Calculated properties

When trigonal HgCd2S2Se [P3m1] is calculated with PET-OMat-S (machine-learned potential), the lowest optical phonon at the zone centre (negative if imaginary) is 27.09 cm⁻¹.
We ran GGA-PBE on orthorhombic CdSeO4 [Cmcm] and found that its lowest optical phonon at the zone centre (negative if imaginary) is 54.84 cm⁻¹.
When rutile GeO2 [P42/mnm] (-1% uniaxial strain along [001]) is calculated with GGA-PBEsol, the lowest optical phonon at the zone centre (negative if imaginary) is 144.5 cm⁻¹.
We ran rev-vdW-DF2 on AlB2-type ZrB2 and found that its lowest optical phonon at the zone centre (negative if imaginary) is 451.9 cm⁻¹.
We ran MACE-MPA-0 (machine-learned potential) on orthorhombic GdLaRu4Si4 [Cmmm] and found that its lowest optical phonon at the zone centre (negative if imaginary) is 82.62 cm⁻¹.
When Ti2CSn MAX phase [P63/mmc] is calculated with PET-MAD-S 1.6 (machine-learned potential), the lowest optical phonon at the zone centre (negative if imaginary) is 60.25 cm⁻¹.
When rhombohedral ZnSnN2 [R3m] is calculated with GGA-PBE, the lowest optical phonon at the zone centre (negative if imaginary) is 86.40 cm⁻¹.
When trigonal Ru2ZrN3 [P-3m1] is calculated with MACE-MPA-0 (machine-learned potential), the lowest optical phonon at the zone centre (negative if imaginary) is -314.1 cm⁻¹.
When Fe2PtNi [Pmmm] is calculated with EAM (force field), the lowest optical phonon at the zone centre (negative if imaginary) is 92.75 cm⁻¹.
When orthorhombic CuAlF4 [Cmmm] is calculated with SevenNet-l3i5+D3(BJ) (machine-learned potential), the lowest optical phonon at the zone centre (negative if imaginary) is 26.83 cm⁻¹.
We ran PET-OMat-S (machine-learned potential) on cubic ReO3 [Pm-3m] and found that its lowest optical phonon at the zone centre (negative if imaginary) is 349.9 cm⁻¹.
We ran vdW-DF-cx on diamond (C) (+3.6% biaxial strain in the (001) plane) and found that its lowest optical phonon at the zone centre (negative if imaginary) is 1206 cm⁻¹.
When cubic PdNiSi [F-43m] is calculated with GGA-PBEsol, the lowest optical phonon at the zone centre (negative if imaginary) is 211.4 cm⁻¹.
We ran GGA-PBE on hexagonal TeP2 [P63/mmc] (on the lattice of WP2) and found that its lowest optical phonon at the zone centre (negative if imaginary) is -125.0 cm⁻¹.
When tetragonal GeSi5 [I-4m2] (at 2 GPa) is calculated with GFN1-xTB (tight binding), the lowest optical phonon at the zone centre (negative if imaginary) is 92.03 cm⁻¹.
When Ge5Si [Imm2] (-0.75% biaxial strain in the (001) plane) is calculated with GFN1-xTB (tight binding), the lowest optical phonon at the zone centre (negative if imaginary) is 64.47 cm⁻¹.
When rhombohedral GaAlSbAs [R3m] is calculated with DFT-LDA, the lowest optical phonon at the zone centre (negative if imaginary) is 56.87 cm⁻¹.
When AgGaSSe [Amm2] is calculated with PBE+D3(BJ), the lowest optical phonon at the zone centre (negative if imaginary) is 49.82 cm⁻¹.
We ran GGA-PBEsol on monoclinic In4BP3Sb2 [Cm] and found that its lowest optical phonon at the zone centre (negative if imaginary) is -117.1 cm⁻¹.
We ran r²SCAN on orthorhombic SnTiSi2O8 [Cmmm] and found that its lowest optical phonon at the zone centre (negative if imaginary) is 148.5 cm⁻¹.
We ran GGA-PBEsol on rhombohedral LiAgCl2 [R-3m] (-0.8% uniaxial strain along [1-100]) and found that its lowest optical phonon at the zone centre (negative if imaginary) is 80.54 cm⁻¹.
When tetragonal Sr2RuSnO6 [I4/m] is calculated with SevenNet-0 (machine-learned potential), the lowest optical phonon at the zone centre (negative if imaginary) is -81.14 cm⁻¹.
When Na2O [Pn-3m] is calculated with DFT-LDA, the lowest optical phonon at the zone centre (negative if imaginary) is -53.82 cm⁻¹.
We ran PET-MAD-S 1.6 (machine-learned potential) on orthorhombic Sn5SSe2Te2 [Imm2] and found that its lowest optical phonon at the zone centre (negative if imaginary) is -101.3 cm⁻¹.
When LiI [P63mc] is calculated with optB88-vdW, the lowest optical phonon at the zone centre (negative if imaginary) is 30.58 cm⁻¹.
We ran PET-OMAD-S (machine-learned potential) on rhombohedral KNbO3 (-2.4% uniaxial strain along [11-20], other dimensions held) and found that its lowest optical phonon at the zone centre (negative if imaginary) is 136.6 cm⁻¹.
We ran PET-OMAD-S (machine-learned potential) on orthorhombic PtNiSi2 [Pmc21] (at 15 GPa) and found that its lowest optical phonon at the zone centre (negative if imaginary) is 91.82 cm⁻¹.
We ran GGA-PBEsol on wurtzite GaSb [P63mc] (+2.25% shear strain between [1-100] and [11-20]) and found that its lowest optical phonon at the zone centre (negative if imaginary) is 36.11 cm⁻¹.
We ran rigid-ion Morse (force field) on SnSi3O8 [Fmm2] and found that its lowest optical phonon at the zone centre (negative if imaginary) is -55.47 cm⁻¹.
We ran DFT-LDA on CsPbHBr2 [P4/mmm] (remark: doubtful) and found that its lowest optical phonon at the zone centre (negative if imaginary) is -1124 cm⁻¹.
When orthorhombic TiVC2 [Pmmm] is calculated with GGA-PBEsol, the lowest optical phonon at the zone centre (negative if imaginary) is -240.7 cm⁻¹.
When tetragonal Sc2GaN3 [I4/mmm] is calculated with DFT-LDA, the lowest optical phonon at the zone centre (negative if imaginary) is 70.01 cm⁻¹.